| Formula | Space group | Theory | Remark | Energy of mixing ΔE_mix (reference states: Zn₃SSe₂ and Zn₃STe₂, both in space group Cc) [meV atom⁻¹] |
|---|---|---|---|---|
| Zn₃STeSe | Cc | LDA | doubtful: it includes the strain energy of another functional's geometry | 8.024 |